First-principles data

## Mg incorporated on Ge or Si sites at the boundary between the Si₀.₇₅Ge₀.₂₅ layer and the underlying Si(110), 1.19×10¹⁴ cm⁻²
r2SCAN results
remark: another sort of site lies lower; the alloy is an ordered stand-in
energy at the Si site in bulk Si₀.₇₅Ge₀.₂₅ relative to the main interface site: -0.04 eV